Computed values

DFT (r2SCAN) run on cadmium telluride, ε_[110] = +3%, uniaxial finished: density = 5.604 g/cm³, mean distance to the nearest neighbour = 2.842 Å, shortest distance from Cd to its first shell of neighbours = 2.842 Å, longest distance from Cd to its first shell of neighbours = 2.857 Å, mean transverse strain = -1.028 %; vs observed: unstrained CdTe (F-43m): density 5.86 g/cm³ (300 K)
DFT (LDA) run on chalcopyrite CuBSe2 in I-42d finished: formation energy = -0.1 eV per atom
DFT (PBEsol) run on Al4BP4Sb in R3m, under an applied pressure of 3 GPa finished: lowest optical phonon at the zone centre (negative if imaginary) = 36.98 cm⁻¹
DFT (r2SCAN) run on Sn4Ge7Si in P3m1, -3% biaxial strain in the (0001) plane, other dimensions held (remark: without LO-TO splitting) finished: highest zone-center phonon = 381 cm⁻¹
DFT (PBEsol) run on Au2SbSn in Pm finished: density = 12.10 g/cm³, mean distance to the nearest neighbour = 2.807 Å, lattice constant a = 4.146 Å, lattice constant b = 3.887 Å, lattice constant c = 5.608 Å, β of the conventional cell = 105.6 °
MS2 run on ordered MgSn0.5Ge0.5O3 in R3 (remark: doubtful: it includes the strain energy of another functional's geometry) finished: formation energy = -2.3 eV per atom
DFT (PBEsol) run on HfTi2N2 in Immm, under an applied pressure of 5 GPa finished: volume = 12 Å³ per atom
r²SCAN+D3(BJ) run on BaLuAgSe3 in Cmcm finished: calculated smallest direct gap = 1.925 eV
DFT (PBEsol) run on Cs4ZnP2 in R-3m, -0.8% biaxial strain in the (0001) plane finished: energy relative to the unstrained cell = 0.556 meV/atom, mean in-plane stress, positive in tension = -0.276 GPa
DFT (PBEsol) run on NbAgCo4 in F-43m (remark: doubtful) finished: magnetic moment = 0.5 μB per atom
hybrid DFT (HSE06) run on Ti2GaC in R3m finished: elastic Debye temperature = 652.0 K
rev-vdW-DF2 run on hexagonal boron nitride, under +3% shear between [1-100] and [0001] finished: energy relative to the unstrained cell = 0.136 meV/atom, shear stress = 0.172 GPa
DFT (PBEsol) run on Ni3In in P63/mmc, +1.5% biaxial strain parallel to (11-20) finished: density of states within about 0.2 eV of the Fermi level = 1.134 states/eV per atom, spin polarisation near the Fermi level = -40.99 %, largest spin moment on one atom = 0.195 μB, energy relative to the unstrained cell = 4.883 meV/atom, mean in-plane stress, positive in tension = 4.066 GPa
rSCAN run on ordered Mg0.5Cd0.5SnSb2 in I-4 (remark: doubtful: it includes the strain energy of another functional's geometry) finished: formation energy = -0.2 eV per atom
DFT (r2SCAN) run on InAlPAs in Pmm2, +3% biaxial strain in the (001) plane, other dimensions held finished: energy relative to the unstrained cell = 20.76 meV/atom, mean in-plane stress, positive in tension = 4.329 GPa
MS0 run on Pb2Si in P3m1 finished: density of states within about 0.2 eV of the Fermi level = 0.169 states/eV per atom
TPSS run on InGa3NSb3 in Cm finished: calculated band gap = 0.0 eV
hybrid DFT (HSE06) run on Ti3CuZn2 in P4/mmm finished: formation energy = -0.2 eV per atom
PBE0 run on Sr2AgAs in Fm-3m, lattice parameters set to Ba2AgAs values finished: calculated band gap = 0.8 eV
DFT (PBEsol) run on Pt4Rh6LiAu in I4/mmm finished: volume = 14 Å³ per atom
r²SCAN+rVV10 run on InSbS3 in Pmn21 (remark: doubtful) finished: hole mass (harmonic mean over directions) = 1.442 m_e
DFT (PBEsol) run on MgZnSi in F-43m finished: lowest optical phonon at the zone centre (negative if imaginary) = 244.7 cm⁻¹, electron-phonon coupling constant λ = 0.241, electrons' mean free path at 300 K = 15.92 nm
GLLB-SC run on KAsF6 in R-3, +3% uniaxial strain along [0001], other dimensions held finished: calculated smallest direct gap = 9.448 eV
revTPSS run on Cd2HgSeTe2 in Imm2 (remark: doubtful: the gap is so narrow that the bands may be inverted) finished: hole mass (harmonic mean over directions) = 0.078 m_e